LaAuO (space group P4/nmm); DFT (r2SCAN); mean atomic volume: 21 Å³ per atom